At the TASK level, N substituting for O together with added F near the amorphous SiO2/amorphous InGaZnO4 interface (structural model 2) (at a depth of 3.5 Å in amorphous InGaZnO4 from interface 1) (remark: one site in one model; a metastable level in HSE06; includes a wider rearrangement of the stack; an unsure charge correction; the same calculation in HSE06 missed its lab check) shows a (+6/+5) charge transition level above the a-InGaZnO4 VBM of 1.10 eV.
At the r2SCAN meta-GGA level, O vacancy with added N near the amorphous Al2O3/amorphous InGaZnO4 interface (at a depth of 6.6 Å in amorphous InGaZnO4 from interface 2) (remark: one site in one model; the glass itself may hold the carrier; the defect moves or rebonds away from this site; includes a wider rearrangement of the stack; an unsure charge correction; the same calculation in HSE06 missed its lab check) shows a (+5/-1) charge transition level above the a-InGaZnO4 VBM of 1.07 eV.